| Crystal | Symmetry | Case | Method | Static permittivity entered in the AMSET transport calculation | Polar phonon effective energy ħω_eff [meV] |
|---|---|---|---|---|---|
| H3La | P6_3cm, No. 185 | temperature: 300, bands: hse06, carriers: holes, doping: 19 | phonons at Γ and the response to a field (r2SCAN) | 15.0 | 108 |